{"formula": "monoclinic Ca1 Mo1 O3", "sg": "P21/c", "xc": "r2SCAN+U", "me* (DOS) [m0]": 2.8, "CB effective density of states at 300 K [cm^-3]": 1.2e+20, "splitting between the lowest CB and the next like-spin CB [eV]": 0.06, "hole effective mass [m0]": 4.1, "density of states effective mass of holes [m0]": 6.0, "effective density of states in the valence band at 300 K [cm^-3]": 3.7e+20}